{"compound": "AgSn₄Se₈", "space_group": "R3̄m, rhombohedral", "method": "r2SCAN+rVV10", "bulk modulus K [GPa]": 40}
{"compound": "K3Pb2PaO6", "space_group": "P-3m1", "method": "HSE06", "calculated minimum direct band gap [eV]": 4.02, "bandgap calculated with spin–orbit coupling (SOC) [eV]": 3.66, "calculated minimum direct band gap with spin-orbit coupling [eV]": 3.82}
{"compound": "C₆H₁₆Cl₂GeN₈", "space_group": "C2/c, monoclinic", "method": "r2SCAN+rVV10", "mean atoms-in-molecules (AIM) charge on Ge [e]": 2.06, "mean atoms-in-molecules (AIM) charge on C [e]": 0.27, "mean atoms-in-molecules (AIM) charge on N [e]": -0.44, "mean atoms-in-molecules (AIM) charge on H [e]": 0.07, "mean atoms-in-molecules (AIM) charge on Cl [e]": -0.61}
{"compound": "Pd₇SnSb₂As₂", "space_group": "I4/mmm, tetragonal", "method": "r2SCAN", "mean Pd Bader volume [Å3]": 17.9, "mean Sn Bader volume [Å3]": 15.6, "mean Sb Bader volume [Å3]": 24.8, "mean As Bader volume [Å3]": 20.8}
{"compound": "Na3Tl3IrO8", "space_group": "R-3m", "method": "r2SCAN", "magnetic moment at the Ir site [μ_B]": 0.52}
{"compound": "VSb₃Se₈", "space_group": "R3̄m, rhombohedral", "method": "r2SCAN+rVV10", "normalized volume derivative of the magnetic moment, (V/M)(dM/dV)": 0.12, "bulk modulus under hydrostatic loading [GPa]": 26.4}
{"compound": "V₃O₅ (trivanadium pentoxide)", "space_group": "P1̄, triclinic", "method": "r2SCAN+U shifted to the HSE06 gap", "static refractive index n(0)": 2.63, "ion-clamped dielectric constant": 6.91, "refractive index at 589 nm": 3.31, "long-wavelength birefringence": 0.291, "birefringence Δn at 589 nm": 0.723, "direct absorption onset at α = 1 μm⁻¹ [eV]": 1.88, "measured": "V3O5 (semiconducting low-temperature phase, P2/c): electronic permittivity = 3.3 (single crystal, 296 K, reflectance spectra)"}
{"compound": "Ca₃Mg₇Cu₄", "space_group": "C2/m, monoclinic", "method": "r2SCAN", "real dielectric function ε1(633 nm)": -18, "absorptive part ε2 of the complex permittivity for 633 nm light": 7.5}
{"compound": "CH₄Co₂O₇P₂", "space_group": "C2/c, monoclinic", "method": "r2SCAN+rVV10", "net magnetic moment μ [μB per atom]": 0.00}
{"compound": "C₁₅H₁₁F₃N₂O₂Pd", "space_group": "Cc, monoclinic", "method": "r2SCAN+rVV10", "formation energy per atom [eV/atom]": -0.30}
{"compound": "Ga₂TeSeS", "space_group": "Cc, monoclinic", "method": "r2SCAN+rVV10", "electric field gradient Vzz at Te [×10²¹ V/m²]": -24.9, "electric field gradient asymmetry η at the tellurium nucleus": 0.16, "electric field gradient Vzz at Se [×10²¹ V/m²]": -19.1, "electric field gradient asymmetry η at the selenium nucleus": 0.08, "electric field gradient Vzz at S [×10²¹ V/m²]": -14.3, "electric field gradient asymmetry η at the sulfur nucleus": 0.58}
{"compound": "Cs₂Mg(SCN)₄·2H₂O", "space_group": "C2/c, monoclinic", "method": "r2SCAN+rVV10", "bulk modulus K [GPa]": 20}